Compound, Symmetry, Method, Formation energy [eV per atom]
BaRu₂P₂ (barium ruthenium phosphide), I4/mmm, PBEsol, -0.98
As2 Ni1 Se6, P3̄1m, PBE, 0.10